Simulation summary

HSE06 run on PbCdSTe (R3m), +3% biaxial strain in the (0001) plane finished: lattice constant a = 4.379 Å, lattice constant c = 40.26 Å, density = 7.142 g/cm³, mean distance to the nearest neighbour = 2.987 Å, shortest distance from Cd to its first shell of neighbours = 2.882 Å, longest distance from Cd to its first shell of neighbours = 3.064 Å
PBEsol run on K2RuF6 (P-3m1) finished: bulk modulus = 28 GPa
PBEsol+DMFT run on ordered Hf0.5Ti0.5Ir3 (Fm-3m) finished: largest lasting moment of a d shell in the paramagnet = 0.043 μB, largest instantaneous moment of a d shell = 1.562 μB, mass enhancement of the quasiparticles = 1.008
vdW-DF-cx run on Zr4WN4 (I4/m) finished: density of states within about 0.2 eV of the Fermi level = 0.210 states/eV per atom